First-principles data

compound; space group; case; functional; remark; ⁶⁹Ga principal hyperfine coupling constant (smallest in magnitude) [MHz]; ⁶⁹Ga principal hyperfine coupling constant (second largest in magnitude) [MHz]; principal value of A(⁶⁹Ga) with the greatest magnitude [MHz]
wurtzite GaN; P63mc; B on Ga's site next to Mn on Ga's site, charge +1, spin 3/2, about C1 symmetry, nucleus: Ga with 4 N at 1.93 to 2.00 Å, 3.25 Å from the atom with the most spin; HSE06; the isotropic part lacks core polarization; 24.0; 24.2; 28.5